First-principles data

compound	space group	method	mean electron mass [electron masses]
HoErGeBr₂	P3m1	r2SCAN+rVV10	0.30